First-principles data

Task: estimate the r2SCAN+rVV10 with HSE06 band edges result for a substitutional La impurity at the Sr site in SrCa2BiN (P4/mmm).
Answer: (+/0) thermodynamic transition level above the valence band edge 0.82 eV and (+/0) thermodynamic transition level below the conduction band edge 0.01 eV

Q: What does HSE give for Te on Zn's site in Hg2ZnTe3 (Cc)?
A: The (2+/+) thermodynamic transition level above the valence band edge is 0.16 eV, the (2+/+) thermodynamic transition level below the conduction band edge is 0.50 eV, the (+/0) thermodynamic transition level above the valence band edge is 0.35 eV and the (+/0) thermodynamic transition level below the conduction band edge is 0.31 eV.

Q: What does r2SCAN with HSE06 band edges give for a vacant O site in Ba2WO3F4 (Cc) (position 4a, x/a = 0.06, y/b = 0.41, z/c = 0.18) (remark: further charges may be stable)?
A: The (2+/+) thermodynamic transition level above the valence band edge is 3.66 eV, the (2+/+) thermodynamic transition level below the conduction band edge is 1.63 eV, the (+/0) thermodynamic transition level above the valence band edge is 4.74 eV and the (+/0) thermodynamic transition level below the conduction band edge is 0.56 eV.

Task: estimate the r2SCAN with HSE06 band edges result for interstitial Cu in CaCu2S2 (P-3m1).
Answer: (+/0) thermodynamic transition level above the valence band edge 2.26 eV, (+/0) thermodynamic transition level below the conduction band edge 0.16 eV, (0/-) thermodynamic transition level above the valence band edge 2.40 eV and (0/-) thermodynamic transition level below the conduction band edge 0.02 eV

Task: estimate the r2SCAN with HSE06 band edges result for Al on Si's site in ZnGa2SiAs4 (I-42m).
Answer: (0/-) thermodynamic transition level above the valence band edge 0.02 eV and (0/-) thermodynamic transition level below the conduction band edge 1.66 eV

Q: What does HSE give for a substitutional Mg impurity at the In site in InAs?
A: The (0/-) thermodynamic transition level above the valence band edge is 0.02 eV and the (0/-) thermodynamic transition level below the conduction band edge is 0.40 eV.

Task: estimate the HSE result for interstitial Cd in CdZnSe2 (R3m) (remark: further charges may be stable).
Answer: (2+/+) thermodynamic transition level above the valence band edge 1.66 eV, (2+/+) thermodynamic transition level below the conduction band edge 0.07 eV, (+/0) thermodynamic transition level above the valence band edge 1.71 eV and (+/0) thermodynamic transition level below the conduction band edge 0.02 eV

Q: What does HSE give for a substitutional Se impurity at the I site in ScI3 (R-3)?
A: The (+/0) thermodynamic transition level above the valence band edge is 0.67 eV, the (+/0) thermodynamic transition level below the conduction band edge is 2.37 eV, the (0/-) thermodynamic transition level above the valence band edge is 0.99 eV and the (0/-) thermodynamic transition level below the conduction band edge is 2.05 eV.